AsF5 (I4/m) / r²SCAN+rVV10 / magnetic moment per atom 0.00 μ_B/atom